[a mean-field microkinetic model on r2SCAN+rVV10//rev-vdW-DF2 (worse than guessing on published processes)] Ir growth on Ir(100) by thermal ALD, half-cycle A: Ir(CH2CHCH2)(CO)3, half-cycle B: N2H4, doses: 10 Pa for 2 s then 100 Pa for 10 s, with 5 s purges (remark: this model missed its lab check; the precursor already loosens a ligand as it lands; the model has no sink for the precursor's carbon, so any that stays limits growth; unlimited, CVD-like growth from an endless supply of gas, with solid C favoured): net Ir gain per ALD cycle at a substrate temperature of 300 °C = 2.4 atoms/nm², net Ir gain per ALD cycle at a substrate temperature of 400 °C = 46 atoms/nm²